* bare TiN(100), surface Ti atom (bonded to H and 5 N; 0.1 Å above the adsorbate-free surface's top heavy atom) beside adsorbed atomic H, coverage 0.86 per nm²: r2SCAN on r2SCAN+rVV10 geometries initial-state Bader charge of Ti (no core hole) 1.88 e, Bader atomic charge q(Ti) in the core-hole final state, hole charge counted 1.50 e
* clean (100) surface of TiC, surface Ti atom (bonded to 6 C; 2.2 Å below the surface's top heavy atom; one of 13 alike): r2SCAN on r2SCAN+rVV10 geometries initial-state Bader charge of Ti (no core hole) 1.75 e, Bader atomic charge q(Ti) in the core-hole final state, hole charge counted 1.44 e